{"formula": "elpasolite CrF₆K₂Na(110)", "case": "8.8 Å film", "xc": "HISS", "remark": "doubtful: it includes the strain energy of another functional's geometry", "surface energy per unit area [J m-2]": 0.48}
{"formula": "AgCaGaMg(110)", "sg": "No. 216", "case": "7.3 Å film", "xc": "vdW-DF3-opt2", "remark": "doubtful: it includes the strain energy of another functional's geometry", "surface energy per unit area [J m-2]": 0.84}
{"formula": "Al₃Ni₂Ru(101)", "sg": "No. 123", "case": "5.6 Å film", "xc": "BLYP", "remark": "doubtful: it includes the strain energy of another functional's geometry", "surface energy per unit area [J m-2]": 1.87}
{"formula": "Pd7Cu4Ga", "sg": "P-3m1", "case": "(10-10) surface, 11.0 Å film", "xc": "DFT (PBEsol)", "surface energy per unit area [J m-2]": 1.79}
{"formula": "C₂Cr₃(110)", "sg": "No. 63", "case": "10.7 Å film", "xc": "DFT (PBEsol)", "surface energy per unit area [J m-2]": 3.36}
{"formula": "Hf5Ru4Co", "sg": "P4/mmm", "case": "(101) surface, 9.4 Å film", "xc": "DFT (r2SCAN)", "surface energy per unit area [J m-2]": 2.77}
{"formula": "Au5Ag4Zn4", "sg": "I4/m", "case": "(110) surface, 14.2 Å film", "xc": "PET-OMat-S (machine-learned potential)", "surface energy per unit area [J m-2]": 0.86}
{"formula": "Ag₄Cu(001)", "sg": "No. 63", "case": "8.0 Å film", "xc": "PET-MAD-S 1.6 (machine-learned potential)", "surface energy per unit area [J m-2]": 1.09}
{"formula": "HgSe₂Zn(010)", "sg": "No. 8", "case": "4.1 Å film", "xc": "PET-MAD-S 1.6 (machine-learned potential)", "surface energy per unit area [J m-2]": 0.25}
{"formula": "La₃Ni(100)", "sg": "No. 62", "case": "10.5 Å film", "xc": "AM05", "remark": "doubtful: it includes the strain energy of another functional's geometry", "surface energy per unit area [J m-2]": 1.13}
{"formula": "NNi₂Ti₆(100)", "sg": "No. 12", "case": "5.0 Å film", "xc": "hybrid DFT (HSE06)", "remark": "doubtful: it includes the strain energy of another functional's geometry", "surface energy per unit area [J m-2]": 2.43}
{"formula": "AuPd₅(100)", "sg": "No. 65", "case": "7.8 Å film", "xc": "DFT (r2SCAN)", "surface energy per unit area [J m-2]": 1.66}